Calculations on ordered GeI0.5Cl1.5 in P21/m, #11 with r2SCAN+rVV10 with independent particles and HSE06's gap, where absorption reaches 1 per μm (remark: by direct transitions alone, 0.21 eV above the indirect gap) yield a photon energy at α = 1 × 10⁴ cm⁻¹ of 3.14 eV.

Calculations on Ga1 Mg4 Na1 P4 in C2/m, #12 (gap: HSE06, wavelength: 589, thickness: 500) with r2SCAN with independent particles and HSE06's gap, where absorption reaches 1 per μm (remark: 0.89 eV above the gap) yield a photon energy at α = 1 × 10⁴ cm⁻¹ of 2.40 eV.

With r2SCAN+rVV10 with independent particles and HSE06's gap, where absorption reaches 1 per μm, we obtain for NbOBrCl in C2 (gap: HSE06, wavelength: 589, thickness: 500) (remark: by direct transitions alone, 0.27 eV above the indirect gap) a photon energy at α = 1 × 10⁴ cm⁻¹ of 2.07 eV.

Calculations on S1 Sn1 in P21/m, #11 (gap: HSE06, wavelength: 589, thickness: 500) with r2SCAN with independent particles and HSE06's gap, where absorption reaches 1 per μm (remark: by direct transitions alone, 0.58 eV above the indirect gap) yield a photon energy at α = 1 × 10⁴ cm⁻¹ of 1.21 eV.

Calculations on F6 Mg1 Ti1 in R-3, #148 with r2SCAN with independent particles and HSE06's gap, where absorption reaches 1 per μm yield a photon energy at α = 1 × 10⁴ cm⁻¹ of 7.07 eV.

Calculations on Ge1 I1 Sb1 Te2 in P-3m1, #164 with r2SCAN+D4 with independent particles and r2SCAN+D4's gap, where absorption reaches 1 per μm (remark: by direct transitions alone, 0.05 eV above the indirect gap) yield a photon energy at α = 1 × 10⁴ cm⁻¹ of 0.86 eV.

With r2SCAN+rVV10 with independent particles and r2SCAN+rVV10's gap, where absorption reaches 1 per μm, we obtain for Mg1 Na5 Sb1 Sn1 in R3m, #160 (remark: by direct transitions alone, 0.49 eV above the indirect gap) a photon energy at α = 1 × 10⁴ cm⁻¹ of 0.84 eV.

Calculations on In1 O4 Sb1 in I41md, #109 with r2SCAN+rVV10 with independent particles and HSE06's gap, where absorption reaches 1 per μm (remark: 0.55 eV above the gap) yield a photon energy at α = 1 × 10⁴ cm⁻¹ of 2.81 eV.

With r2SCAN+rVV10 with independent particles and r2SCAN+rVV10's gap, where absorption reaches 1 per μm, we obtain for Cs2 Si1 Te3 in C2/m, #12 (remark: by direct transitions alone, 0.56 eV above the indirect gap) a photon energy at α = 1 × 10⁴ cm⁻¹ of 1.90 eV.

With r2SCAN+rVV10 with independent particles and HSE06's gap, where absorption reaches 1 per μm, we obtain for Cl2 Cr1 in P42/mnm, #136 (gap: HSE06, wavelength: 589, thickness: 500) (remark: by direct transitions alone, 0.04 eV above the indirect gap) a photon energy at α = 1 × 10⁴ cm⁻¹ of 3.51 eV.

Calculations on Ca4 Sn1 Te5 in I4/m, #87 (gap: HSE06, wavelength: 589, thickness: 500) with r2SCAN with independent particles and HSE06's gap, where absorption reaches 1 per μm (remark: by direct transitions alone, 0.08 eV above the indirect gap) yield a photon energy at α = 1 × 10⁴ cm⁻¹ of 1.76 eV.

Calculations on As1 Ge1 in P2/m, #10 with r2SCAN with independent particles and optB86b-vdW's gap, where absorption reaches 1 per μm (remark: by direct transitions alone, 0.66 eV above the indirect gap) yield a photon energy at α = 1 × 10⁴ cm⁻¹ of 1.18 eV.